Simulation summary

La7Ta3W4O30 (space group P-1) / r2SCAN / electron density of states mass: 11 m_e / effective density of conduction states at 300 K: 9.5e+20 per cm³ / distance to the next conduction band: 0.00 eV / hole mass: 7.3 m_e / hole density of states mass: 9.5 m_e / effective density of valence states at 300 K: 7.4e+20 per cm³
Sc3Pd2Ge4 (space group C2/m) / r2SCAN / mean interband ε2 from 800 to 2500 nm: 27